| crystal | space group | theory | hole effective mass along the a axis [mₑ] | hole effective mass along the c axis [mₑ] | hole effective mass along [010] [mₑ] |
|---|---|---|---|---|---|
| Ba2Pa(SH)S4 | No. 36 | r²SCAN+rVV10 | 1.2 | 3.3 | 7.5 |